First-principles data

formula & system & functional & remark & result \\
\hline
cubic indium oxide & tungsten atom occupying an indium lattice site, charge +3, on the In site with 6 O at 2.13 to 2.23 Å, atom: In with 6 O at 2.13 to 2.40 Å, 3.4 Å from the defect & r²SCAN & - & Bader charge of In (ground state) 1.94 e; change in the Bader charge of In (from the perfect crystal) 0.00 e \\
bare a-InGaZnO₄ surface & surface In atom (bonded to 4 O, and to Cl of the adsorbate; 1.2 Å below the adsorbate-free surface's top heavy atom) beside intact adsorbed HfCl4, areal coverage of 0.86 per square nanometer & r²SCAN on r²SCAN+rVV10 geometries & one small patch, and a learned potential made the glass & Bader charge of In (ground state) 1.85 e; Bader charge of In (with the core hole, counting its charge) 2.27 e \\